Compound, Space group, Case, Functional, Calculated largest eigenvalue gap in the neighborhood of the Fermi level [eV], Calculated highest occupied to lowest unoccupied eigenvalue gap [eV]
Na3TeH, P6_3/mmc, "S_Te, 1 out of 6", RS-DDH, 3.854, 3.854
GaAl3P3Sb, P3m1, "In substituting for Ga, 1 in 4", r²SCAN+rVV10, 0.303, 0.303